First-principles data

SnPtLu in P-62m, No. 189, at the r2SCAN equilibrium geometry
functional: r2SCAN+SOC
ballistic conductance per unit area across the (0001) plane: 0.405 ×10¹⁵ S/m²
ballistic conductance per unit area across the (10-10) plane: 0.173 ×10¹⁵ S/m²
ballistic conductance per unit area across the (11-20) plane: 0.169 ×10¹⁵ S/m²
ballistic conductance per unit area across the (10-11) plane: 0.371 ×10¹⁵ S/m²

Hf3P2 in Pnma, No. 62, r2SCAN-relaxed structure, b < c < a
functional: LAK
ballistic conductance per unit area across the (001) plane: 0.268 ×10¹⁵ S/m²
ballistic conductance per unit area across the (100) plane: 0.259 ×10¹⁵ S/m²
ballistic conductance per unit area across the (010) plane: 0.249 ×10¹⁵ S/m²
ballistic conductance per unit area across the (110) plane: 0.251 ×10¹⁵ S/m²
ballistic conductance per unit area across the (101) plane: 0.269 ×10¹⁵ S/m²
ballistic conductance per unit area across the (011) plane: 0.256 ×10¹⁵ S/m²

beta-zirconium monosilicide in Cmcm, No. 63, geometry optimized at the r²SCAN level, axis convention c < a < b
functional: r2SCAN+SOC
ballistic conductance per unit area across the (111) plane: 0.307 ×10¹⁵ S/m²

LaRhIn in P-62m, r2SCAN structure
functional: DFT (r2SCAN)
ballistic conductance per unit area across the (0001) plane: 0.506 ×10¹⁵ S/m²
ballistic conductance per unit area across the (10-10) plane: 0.348 ×10¹⁵ S/m²
ballistic conductance per unit area across the (11-20) plane: 0.353 ×10¹⁵ S/m²
ballistic conductance per unit area across the (10-11) plane: 0.495 ×10¹⁵ S/m²

Pd2Nb in Immm, No. 71
functional: r2SCAN+SOC
remark: not checked against measurements
ballistic conductance per unit area across the (001) plane: 0.587 ×10¹⁵ S/m²
ballistic conductance per unit area across the (100) plane: 1.06 ×10¹⁵ S/m²
ballistic conductance per unit area across the (010) plane: 0.921 ×10¹⁵ S/m²
ballistic conductance per unit area across the (110) plane: 1.03 ×10¹⁵ S/m²
ballistic conductance per unit area across the (101) plane: 1.04 ×10¹⁵ S/m²
ballistic conductance per unit area across the (011) plane: 0.872 ×10¹⁵ S/m²

In2RhBa in Cmcm, No. 63, relaxed using the r2SCAN functional, a the shortest axis and b the longest
functional: r2SCAN+SOC
ballistic conductance per unit area across the (111) plane: 0.392 ×10¹⁵ S/m²

Pt3Lu5 in P63/mcm, No. 193, at the r2SCAN equilibrium geometry
functional: hybrid DFT (HSE06)
ballistic conductance per unit area across the (0001) plane: 0.532 ×10¹⁵ S/m²
ballistic conductance per unit area across the (10-10) plane: 0.353 ×10¹⁵ S/m²
ballistic conductance per unit area across the (11-20) plane: 0.357 ×10¹⁵ S/m²
ballistic conductance per unit area across the (10-11) plane: 0.470 ×10¹⁵ S/m²

Ir2LaB2C in I4/mmm, No. 139, at the r2SCAN equilibrium geometry
functional: r2SCAN+SOC
ballistic conductance per unit area across the (001) plane: 0.434 ×10¹⁵ S/m²
ballistic conductance per unit area across the (100) plane: 0.600 ×10¹⁵ S/m²
ballistic conductance per unit area across the (110) plane: 0.621 ×10¹⁵ S/m²
ballistic conductance per unit area across the (101) plane: 0.581 ×10¹⁵ S/m²
ballistic conductance per unit area across the (111) plane: 0.607 ×10¹⁵ S/m²

Zn7Ru9Sb8 in Fm-3m, No. 225, at the r2SCAN equilibrium geometry
functional: hybrid DFT (HSE06)
ballistic conductance per unit area across the (001) plane: 0.173 ×10¹⁵ S/m²
ballistic conductance per unit area across the (110) plane: 0.172 ×10¹⁵ S/m²
ballistic conductance per unit area across the (111) plane: 0.177 ×10¹⁵ S/m²

Hg7Rb2 in P-3m1, No. 164, at the r2SCAN equilibrium geometry
functional: hybrid DFT (HSE06)
ballistic conductance per unit area across the (0001) plane: 0.269 ×10¹⁵ S/m²
ballistic conductance per unit area across the (10-10) plane: 0.278 ×10¹⁵ S/m²
ballistic conductance per unit area across the (11-20) plane: 0.283 ×10¹⁵ S/m²
ballistic conductance per unit area across the (10-11) plane: 0.288 ×10¹⁵ S/m²

A15 V3Ir in Pm-3n, r2SCAN structure
functional: LAK
ballistic conductance per unit area across the (001) plane: 0.516 ×10¹⁵ S/m²
ballistic conductance per unit area across the (110) plane: 0.514 ×10¹⁵ S/m²
ballistic conductance per unit area across the (111) plane: 0.530 ×10¹⁵ S/m²

HfSb2 in P4/nmm, r2SCAN structure
functional: LAK
ballistic conductance per unit area across the (001) plane: 0.198 ×10¹⁵ S/m²
ballistic conductance per unit area across the (100) plane: 0.478 ×10¹⁵ S/m²
ballistic conductance per unit area across the (110) plane: 0.433 ×10¹⁵ S/m²
ballistic conductance per unit area across the (101) plane: 0.441 ×10¹⁵ S/m²
ballistic conductance per unit area across the (111) plane: 0.419 ×10¹⁵ S/m²

Nb in Im-3m
functional: r2SCAN+SOC
remark: not checked against measurements
ballistic conductance per unit area across the (001) plane: 1.93 ×10¹⁵ S/m²
ballistic conductance per unit area across the (110) plane: 1.87 ×10¹⁵ S/m²
ballistic conductance per unit area across the (111) plane: 1.87 ×10¹⁵ S/m²
average Sharvin conductance per unit area over all plane orientations: 1.89 ×10¹⁵ S/m²

PbPdCa in Pnma, No. 62, structure optimized with r2SCAN, axes chosen so that c > a > b
functional: DFT (PBEsol)
ballistic conductance per unit area across the (001) plane: 0.403 ×10¹⁵ S/m²
ballistic conductance per unit area across the (100) plane: 0.339 ×10¹⁵ S/m²
ballistic conductance per unit area across the (010) plane: 0.384 ×10¹⁵ S/m²
ballistic conductance per unit area across the (110) plane: 0.375 ×10¹⁵ S/m²
ballistic conductance per unit area across the (101) plane: 0.393 ×10¹⁵ S/m²
ballistic conductance per unit area across the (011) plane: 0.404 ×10¹⁵ S/m²

NaIrO3 in Cmcm, r2SCAN structure, axes a < c < b
functional: r2SCAN+SOC
ballistic conductance per unit area across the (111) plane: 0.478 ×10¹⁵ S/m²

Zr5GeSb3 in P63/mcm, r2SCAN structure
functional: hybrid DFT (HSE06)
ballistic conductance per unit area across the (0001) plane: 0.371 ×10¹⁵ S/m²
ballistic conductance per unit area across the (10-10) plane: 0.252 ×10¹⁵ S/m²
ballistic conductance per unit area across the (11-20) plane: 0.255 ×10¹⁵ S/m²
ballistic conductance per unit area across the (10-11) plane: 0.331 ×10¹⁵ S/m²

C49 zirconium disilicide, geometry optimized at the r²SCAN level, axis convention c < a < b
functional: LAK
ballistic conductance per unit area across the (111) plane: 0.340 ×10¹⁵ S/m²

Na3B20 in Cmmm, No. 65, geometry optimized at the r²SCAN level, axis convention c < a < b
functional: DFT (r2SCAN)
ballistic conductance per unit area across the (111) plane: 0.230 ×10¹⁵ S/m²

Al2Pt3Sr in P6/mmm, No. 191
functional: TASK
remark: not checked against measurements; the lattice has imaginary phonons at 295 K in one or more functionals
ballistic conductance per unit area across the (0001) plane: 0.784 ×10¹⁵ S/m²
ballistic conductance per unit area across the (10-10) plane: 0.282 ×10¹⁵ S/m²
ballistic conductance per unit area across the (11-20) plane: 0.299 ×10¹⁵ S/m²
ballistic conductance per unit area across the (10-11) plane: 0.669 ×10¹⁵ S/m²
average Sharvin conductance per unit area over all plane orientations: 0.510 ×10¹⁵ S/m²

CuS2 in Pnnm, r2SCAN structure, axes c < a < b
functional: LAK
ballistic conductance per unit area across the (001) plane: 0.578 ×10¹⁵ S/m²
ballistic conductance per unit area across the (100) plane: 0.711 ×10¹⁵ S/m²
ballistic conductance per unit area across the (010) plane: 0.493 ×10¹⁵ S/m²
ballistic conductance per unit area across the (110) plane: 0.663 ×10¹⁵ S/m²
ballistic conductance per unit area across the (101) plane: 0.609 ×10¹⁵ S/m²
ballistic conductance per unit area across the (011) plane: 0.578 ×10¹⁵ S/m²

B20 rhodium monosilicide in P213, No. 198
functional: DFT (r2SCAN)
remark: not checked against measurements
ballistic conductance per unit area across the (001) plane: 0.0954 ×10¹⁵ S/m²
ballistic conductance per unit area across the (110) plane: 0.0981 ×10¹⁵ S/m²
ballistic conductance per unit area across the (111) plane: 0.0997 ×10¹⁵ S/m²
average Sharvin conductance per unit area over all plane orientations: 0.0981 ×10¹⁵ S/m²

Ga3Pt5 in Cmmm, No. 65, geometry optimized at the r²SCAN level, axis convention c < a < b
functional: r2SCAN+SOC
remark: the lattice has imaginary phonons at 295 K in one or more functionals
ballistic conductance per unit area across the (111) plane: 0.525 ×10¹⁵ S/m²

Pd3CdO4 in Pm-3n, No. 223, at the r2SCAN equilibrium geometry
functional: DFT (PBEsol)
remark: it has a gap, or nearly one, in some functional, so may be no metal
ballistic conductance per unit area across the (001) plane: 0.0921 ×10¹⁵ S/m²
ballistic conductance per unit area across the (110) plane: 0.0949 ×10¹⁵ S/m²
ballistic conductance per unit area across the (111) plane: 0.0961 ×10¹⁵ S/m²

Al4Zr5 in P63/mcm, No. 193, at the r2SCAN equilibrium geometry
functional: DFT (r2SCAN)
ballistic conductance per unit area across the (0001) plane: 0.501 ×10¹⁵ S/m²
ballistic conductance per unit area across the (10-10) plane: 0.278 ×10¹⁵ S/m²
ballistic conductance per unit area across the (11-20) plane: 0.276 ×10¹⁵ S/m²
ballistic conductance per unit area across the (10-11) plane: 0.461 ×10¹⁵ S/m²

ZrMoGe in Pnma, r2SCAN structure, axes b < a < c
functional: DFT (r2SCAN)
ballistic conductance per unit area across the (111) plane: 0.305 ×10¹⁵ S/m²

BaPd4B in Pnma, r2SCAN structure, axes b < a < c
functional: r2SCAN+SOC
ballistic conductance per unit area across the (111) plane: 0.261 ×10¹⁵ S/m²

Pd5Sr in P6/mmm, No. 191, at the r2SCAN equilibrium geometry
functional: LAK
ballistic conductance per unit area across the (0001) plane: 0.806 ×10¹⁵ S/m²
ballistic conductance per unit area across the (10-10) plane: 0.554 ×10¹⁵ S/m²
ballistic conductance per unit area across the (11-20) plane: 0.562 ×10¹⁵ S/m²
ballistic conductance per unit area across the (10-11) plane: 0.780 ×10¹⁵ S/m²

Al3NiY3Ge2 in P-62m, No. 189, at the r2SCAN equilibrium geometry
functional: DFT (PBEsol)
ballistic conductance per unit area across the (0001) plane: 0.258 ×10¹⁵ S/m²
ballistic conductance per unit area across the (10-10) plane: 0.367 ×10¹⁵ S/m²
ballistic conductance per unit area across the (11-20) plane: 0.368 ×10¹⁵ S/m²
ballistic conductance per unit area across the (10-11) plane: 0.321 ×10¹⁵ S/m²

RuTaSi in Ima2, No. 46, geometry optimized at the r²SCAN level, axis convention c < a < b
functional: LAK
ballistic conductance per unit area across the (111) plane: 0.306 ×10¹⁵ S/m²

Bi3Sr4 in I-43d, No. 220, at the r2SCAN equilibrium geometry
functional: r2SCAN+SOC
remark: without dispersion, so weakly bound layers or chains may lie too far apart
ballistic conductance per unit area across the (001) plane: 0.0966 ×10¹⁵ S/m²
ballistic conductance per unit area across the (110) plane: 0.0993 ×10¹⁵ S/m²
ballistic conductance per unit area across the (111) plane: 0.102 ×10¹⁵ S/m²

Pt2ScSi in Cmcm, No. 63, relaxed using the r2SCAN functional, a the shortest axis and b the longest
functional: hybrid DFT (HSE06)
ballistic conductance per unit area across the (001) plane: 0.249 ×10¹⁵ S/m²
ballistic conductance per unit area across the (100) plane: 0.480 ×10¹⁵ S/m²
ballistic conductance per unit area across the (010) plane: 0.219 ×10¹⁵ S/m²
ballistic conductance per unit area across the (110) plane: 0.465 ×10¹⁵ S/m²
ballistic conductance per unit area across the (101) plane: 0.430 ×10¹⁵ S/m²
ballistic conductance per unit area across the (011) plane: 0.251 ×10¹⁵ S/m²

CuAl2-type dichromium boride, at the r2SCAN equilibrium geometry
functional: DFT (r2SCAN)
remark: the lattice has imaginary phonons at 295 K in one or more functionals
ballistic conductance per unit area across the (001) plane: 1.16 ×10¹⁵ S/m²
ballistic conductance per unit area across the (100) plane: 0.656 ×10¹⁵ S/m²
ballistic conductance per unit area across the (110) plane: 0.675 ×10¹⁵ S/m²
ballistic conductance per unit area across the (101) plane: 0.983 ×10¹⁵ S/m²
ballistic conductance per unit area across the (111) plane: 0.902 ×10¹⁵ S/m²